DFT results

In2RhLi in Fm-3m by PET-OMat-S (machine-learned potential) -> volume per atom 17.4 A^3/atom